When Mg2Cd3ZnTe6 [C222] ([100] axis strained uniaxially by -0.5%) is calculated with PET-OMAD-S (machine-learned potential), the atomic volume is 32.8 Å³/atom.

When ordered Hf0.25Ti0.75Si0.75Ge0.25 [Pm] (biaxial ε∥ = +1.6%, (010) plane) is calculated with GGA-PBE, the density of states N(E) averaged over approximately EF ± 0.2 eV is 0.319 states/eV per atom.

When ordered Cd0.5Zn0.5O [P3m1] (biaxial ε∥ = -1.5%, (0001) plane) is calculated with PBEsol0, the calculated bandgap energy is 2.04 eV.

When cinnabar HgTe is calculated with r²SCAN+D4, the calculated bandgap energy is 0.79 eV. In the lab, HgTe (F-43m) shows a band gap of 0.0 eV (300 K).

When ordered Mo0.25W0.75 [Fm-3m] ((001) biaxial strain, ε∥ = +2%, ε⊥ = 0) is calculated with EAM (force field), the strain energy Es is 26.01 meV per atom and the average of the two in-plane principal stresses (tension taken as positive) is 12.49 GPa.

We ran PBE+D3(BJ) on Sb2SSeTe [R3m] and found that its harmonic mean of the directional hole effective masses is 0.213 m₀.

We ran GGA-PBE on MgCd5S3Se3 [P3m1] (biaxial ε∥ = -1%, (0001) plane) and found that its cell parameter a is 4.227 Å, its cell parameter along the c axis is 21.02 Å, its density ρ is 4.693 g cm⁻³, its ⟨dNN⟩ is 2.566 Å, its shortest bond length from S to its first coordination sphere is 2.463 Å and its longest S–neighbour distance in the first coordination sphere is 2.580 Å.

We ran GGA-PBE on InAlO3 [R3m] (biaxial ε∥ = -2.25%, (10-10) plane) (remark: without LO-TO splitting) and found that its highest-frequency Γ mode without LO–TO splitting is 665 cm⁻¹.

When Na3GdAu2In6 [P63/mmc] is calculated with PBE+U, the largest atomic spin magnetic moment is 7.050 μ_B.

When TiSeTe [P-3m1] (biaxial ε∥ = +2%, (0001) plane) is calculated with PBE+D3(BJ), the density of states N(E) averaged over approximately EF ± 0.2 eV is 0.461 states/eV per atom, the strain energy Es is 5.508 meV per atom and the average of the two in-plane principal stresses (tension taken as positive) is 2.021 GPa.

We ran PET-MAD-S 1.6 (machine-learned potential) on Li6CSe [P-6m2] (remark: without LO-TO splitting) and found that its highest-frequency Γ mode without LO–TO splitting is 560 cm⁻¹.

When a 2D sheet of MoSSe (in-plane uniaxial ε = +0.75%, ⊥ shortest lattice translation) is calculated with GGA-PBEsol (remark: doubtful), the electron affinity is 4.41 eV.